transition-state theory on rev-vdW-DF2//r²SCAN+rVV10 gives tris(methylcyclopentadienyl)yttrium adsorbed on a full inhibitor layer of aniline (bound by aniline + OH* → C6H6N* + H2O; 4.2 per nm²) on amorphous HfO2 surface with an OH density of 6.7 nm⁻² (1.19 nm² cell, gas at 10 Pa) (remark: not checked against measurements; one patch of a glass that a learned potential made; with estimated vibrations) a log10(θ) at adsorption-desorption equilibrium for the intact molecule, 250 °C, reactions ignored of -7.8.

transition-state theory on HSE06-D3(BJ)//r²SCAN+rVV10 gives the reaction Ru(PhEt)(Et-chd) → Ru(PhEt)* + Et-chd (Ru(PhEt)(Et-chd) = (1-ethyl-1,4-cyclohexadiene)(ethylbenzene)ruthenium) at a full inhibitor layer of butylphosphonic acid (bound by BuPO3H2 + OH* → PC4H10O3* + H2O; 0.7 per nm²) on methylated amorphous SiO2 (a model of SiOCH), with 2.8 Si-CH3 and 1.4 OH per nm² (1.45 nm² cell, gas at 10 Pa) (remark: not checked against measurements; no saddle was found; one patch of a glass that a learned potential made; the products lie above the transition state; the slab may have a lower form; with estimated vibrations) a base-10 logarithm of the per-site net rate in s⁻¹ at 150 °C, assuming no competing reactions of -33.7, a base-10 logarithm of the per-site net rate in s⁻¹ at 250 °C, assuming no competing reactions of -26.4 and a base-10 logarithm of the per-site net rate in s⁻¹ at 350 °C, assuming no competing reactions of -21.5.

transition-state theory on rev-vdW-DF2//r²SCAN+rVV10 predicts that the reaction MoO2Cl2 → MoO2Cl* + Cl* at a full inhibitor layer of aniline (bound by aniline → C6H6N* + ½ H2; 4.0 per nm²), less one molecule per cell, on (0001) face of ruthenium with atomic oxygen adsorbed in one of every four hcp hollows (2×2 periodicity) (1.76 nm² cell, gas at 10 Pa) (remark: not checked against measurements; an upper limit; with estimated vibrations) has a lg of the reactive collision probability at the surface at 400 °C of -0.6.

transition-state theory on r²SCAN+rVV10 predicts that the reaction MoCl5 → MoCl4* + Cl* at a full inhibitor layer of (3-aminopropyl)triethoxysilane (bound by APTES → SiC7H18NO2* + C2H5O*; 1.3 per nm²) on bare tungsten(110) (1.48 nm² cell, gas at 10 Pa) (remark: not checked against measurements; from a constrained structure, not a true saddle; the reference layer relaxed to a lower form; with estimated vibrations) has a lg of the reactive collision probability at the surface at 400 °C of 0.0.

transition-state theory on optB88-vdW//r²SCAN+rVV10 gives TiBr4 adsorbed on a full inhibitor layer of aniline (bound by aniline → C6H6N* + ½ H2; 4.5 per nm²) on bare TiN(100) (1.78 nm² cell, gas at 10 Pa) (remark: not checked against measurements; with estimated vibrations) a log10(θ) at adsorption-desorption equilibrium for the intact molecule, 400 °C, reactions ignored of -9.6.

optB88-vdW//r²SCAN+rVV10 gives the reaction [C8H17O3P]H* + RuO4 → [C8H17O3P]RuO3(OH)* at a full inhibitor layer of octylphosphonic acid (bound by OctPO3H2 → PC8H18O3* + ½ H2; 5.4 per nm²), less one molecule per cell, on bare copper(111) (1.48 nm² cell) (remark: not checked against measurements; the reference layer relaxed to a lower form) a ΔE_rxn (separated reactants → adsorbed products) of -1.67 eV.